Computed values

Compound & Symmetry & Method & Pd–Al nearest-neighbor distance [Å] & Cu–Al nearest-neighbor distance [Å] \\
\hline
Al$_{4}$CuPd$_{2}$ & No. 123 & r²SCAN & 2.55 & 2.61 \\